Compound; Symmetry; Case; Method; Remark; Result
2H-tungsten ditelluride; P63/mmc; 2D sheet, 4-layer; r2SCAN; -; ionization potential 4.71 eV
ordered CuIn0.5Al0.5Se2; I-4; neutral interstitial Al, supercell of 32 atoms; optB88-vdW; -; calculated gap between filled and empty levels 0.000 eV
Ti5NbN6; C2/m; -; PBEsol; -; density of states within about 0.4 eV of the Fermi level 0.414 states/eV per atom
2H-TaS2; P63/mmc; sheet, 2 layers; PBE+D3(BJ); -; density of states within about 0.2 eV of the Fermi level 0.741 states/eV per atom
Ru2Ir2CuAl3; I-4m2; -; WC; -; density of states within about 0.4 eV of the Fermi level 0.729 states/eV per atom
GeHf5N8; Pm; substitutional C on the N site (site 4 of 8), doped with 12.5% carbon; PBE; -; "net spin moment of the cell 1 μB; largest spin moment on one atom 0.452 μB"
cesium calcium hydride; R-3m; neutral Ca-site vacancy, biaxially strained by -1% in the (111) plane (ordered-cell indices), supercell of 45 atoms; HSE06; -; "calculated widest gap near the Fermi level 3.557 eV; calculated gap between filled and empty levels 0.083 eV; net spin moment of the cell 2 μB; largest spin moment on one atom 0.124 μB"
cubic cesium manganese fluoride; Pm-3m; substitutional Al on the Mn site, site fraction 1/6; PBEsol; doubtful: the moment doesn't fit the electron count, so bands are partly filled on this k-mesh; "calculated widest gap near the Fermi level 2.327 eV; calculated gap between filled and empty levels 0.000 eV"